Calculated properties

| Compound | Symmetry | Case | Method | Remark | Result |
|---|---|---|---|---|---|
| (100) BaSr₂Zn₄ surface | Immm | thickness t = 11.0 Å | r²SCAN+SOC | doubtful: it includes the strain energy of another functional's geometry | surface formation energy 0.60 J/m² |
| MgCd₂ZnO₄ | Cm | - | r²SCANh | - | computed maximum gap around the Fermi energy 1.735 eV; computed energy separation between the highest filled and lowest empty states 1.735 eV |
| Ta₃NbW₄ | Pmmm | scandium at the tantalum position (ScTa) (site 1 of 2), 16.7% Sc doping | r2SCAN | - | DOS within ~0.4 eV of EF 0.859 states/eV per atom |
| Ta3MnRu2 | P4/mmm | (110) surface, 8.6 Å film | PBEsol | - | surface formation energy 2.74 J/m² |
| Ni₁₀Sn₃ | P6₃/m | antimony at the tin position (SbSn), 1/6 substitution | MS0 | doubtful: it includes the strain energy of another functional's geometry | ΔE_sub 0.02 eV |
| Mg₂Cu₃Zn | P6₃/mmc | neutral magnesium-on-zinc antisite defect (MgZn), supercell of 36 atoms | PBEsol | - | DOS within ~0.4 eV of EF 0.342 states/eV per atom |
| (110) Ta₅W₄Cu surface | P4/mmm | thickness t = 4.5 Å | SOGGA | - | WF 4.65 eV |
| BaSbAs | P2₁/m | - | r2SCAN | - | lattice constant a 4.632 angstrom; lattice parameter b 4.366 angstrom; c-axis length 9.991 angstrom; calculated density 5.603 g/cm3; average distance from each atom to its closest neighbor 2.957 angstrom; ∠(a, c) of the conventional cell 101.6 ° |